{"formula": "GaAlN2", "sg": "No. 156", "xc": "ensemble Monte Carlo (on r²SCAN's valleys corrected by HSE06)", "electron v_avg from x = 0 to 50 nm under an applied field of 300 kV/cm [10⁷ cm/s]": 2.84, "drift velocity of electrons in an electric field of 300 kV/cm [10⁷ cm/s]": 2.83}
{"formula": "ZnIn2SnO6", "sg": "No. 146", "xc": "ensemble Monte Carlo (on r²SCAN's valleys corrected by HSE06)", "electron v_avg from x = 0 to 50 nm under an applied field of 300 kV/cm [10⁷ cm/s]": 2.72, "drift velocity of electrons in an electric field of 300 kV/cm [10⁷ cm/s]": 2.76}